formula & symmetry & case & method & remark & result \\
\hline
IrNi$_{3}$Si$_{4}$ & #6 & -2% (100) biaxial strain & DFT-PBE & doubtful & elastic strain energy 7.850 meV per atom \\
Cd6S3Se2Te & Cm & -1% uniaxial strain along [100] & DFT (LDA) & - & elastic strain energy 0.443 meV per atom; uniaxial stress (+ tensile, − compressive) -0.478 GPa \\
monoclinic InGaAl8As10 & Cm, No. 8 & -2% equibiaxial strain in (100) & PET-OMat-S (machine-learned potential) & - & elastic strain energy 8.239 meV per atom; mean in-plane stress (negative in compression) -2.779 GPa \\
w-BN & P63mc & -3% uniaxial strain along [0001] & MACE-MPA-0+D3(BJ) (machine-learned potential) & - & elastic strain energy 17.84 meV per atom; uniaxial stress (+ tensile, − compressive) -33.62 GPa \\
YSc$_{5}$N$_{6}$ & #47 & -1.6% (001) biaxial strain & PET-MAD-S 1.6 (machine-learned potential) & - & elastic strain energy 8.604 meV per atom; mean in-plane stress (negative in compression) -7.492 GPa \\
ZrMo5N6 & C2/m & +3% biaxial strain in the (010) plane, other dimensions held & PET-OMAD-S (machine-learned potential) & - & elastic strain energy 42.25 meV per atom; mean in-plane stress (negative in compression) 20.70 GPa \\
ScInGa$_{2}$O$_{6}$ & #156 & +1% biaxial strain in (0001), no Poisson relaxation & DFT-PBEsol & - & elastic strain energy 3.029 meV per atom; mean in-plane stress (negative in compression) 4.341 GPa \\
Cd4ZnSe4Te & R3m & +2% uniaxial strain along [0001], other dimensions held & MACE-MPA-0+D3(BJ) (machine-learned potential) & - & elastic strain energy 2.688 meV per atom; uniaxial stress (+ tensile, − compressive) 1.483 GPa \\
MgZnO2 & R3m & -1.2% biaxial strain in the (0001) plane & RPBE & - & elastic strain energy 2.826 meV per atom; mean in-plane stress (negative in compression) -2.879 GPa \\
CaZnO$_{2}$ & #115 & +1.5% (001) biaxial strain & MACE-MPA-0+D3(BJ) (machine-learned potential) & - & elastic strain energy 3.050 meV per atom; mean in-plane stress (negative in compression) 3.012 GPa \\
SnGeSe2 & - & sheet, +3.2% uniaxial strain in its plane, at right angles to a shortest lattice vector, other dimensions held & CHGNet 0.3.0 (machine-learned potential) & - & elastic strain energy 1.657 meV per atom; uniaxial membrane stress (negative in compression) 0.358 N/m \\
Ta$_{2}$Nb$_{3}$C$_{2}$N$_{3}$ & #38 & +2% biaxial strain in (001), no Poisson relaxation & DFT-r2SCAN & doubtful & elastic strain energy 21.09 meV per atom \\